{"formula": "YbPt2B (ytterbium platinum boride)", "sg": "P6222", "case": "(11-20)-oriented surface, 6.2 Å thick layer", "xc": "r2SCAN", "average distance from each atom to its closest neighbor [Å]": 2.224, "vertical distance between the film's topmost and bottommost nuclei [Å]": 5.418, "shortest interatomic distance [Å]": 1.936}
{"formula": "TaRh8", "sg": "I4/mmm", "xc": "PBEsol", "calculated band gap [eV]": 0.00}